Calculated properties

crystal; symmetry; system; functional; remark; work function [eV]
CaAs2; Pnma; (010) surface, 5.7 Å film; DFT (LDA); doubtful; 4.24